First-principles data

At the r2SCAN level, LaCu6Zn6 [Immm, no. 71] shows a plasma energy of 4.28 eV, an rms band velocity at the Fermi level of 4.88 ×10⁵ m/s, a product of resistivity and mean free path of 14.2 ×10⁻¹⁶ Ω m², a smallest principal plasma frequency of 4.02 eV, a max. plasma freq. of 4.67 eV and a resistivity scaling figure of merit ρλ for the best axis of 12.5 ×10⁻¹⁶ Ω m².